Computed values

At the r2SCAN level, cubic MnAu2Ga (Fm-3m) shows a density of states N(E) averaged over approximately E_F ± 0.2 eV of 0.364 states/eV per atom, a ⟨v_F⟩ of 9.215 10⁵ m/s, a spin polarisation in the vicinity of the Fermi level of -24.15 % and a maximum local spin moment of 4.267 μ_B.